Computed values

| Formula | Space group | Method | Remark | Mean electron effective mass [electron masses] |
|---|---|---|---|---|
| NaLaTi2O6 | No. 123 | r2SCAN | doubtful | 0.66 |